DFT results

Task: estimate the HISS result for the (C_{O}–La_{Hf}) defect complex in monoclinic hafnium oxide (on the O site with 3 Hf neighbours at a mean 2.08 Å, net spin 1 μB at charge +2 and 2 μB at charge +1, in a metastable form at charge +1) (remark: it has rearranged away from the named sites; one charge is never the lowest (negative U)).
Answer: mass-weighted atomic displacement between the relaxed +2 and +1 charge states 2.90 amu^½ Å and largest shift in atomic position between the relaxed +2 and +1 charge states 0.20 Å